DFT-LDA run on TlSnSe₃ (space group P3̄1m) (remark: without LO-TO splitting) finished: highest zone-center phonon frequency = 232 cm-1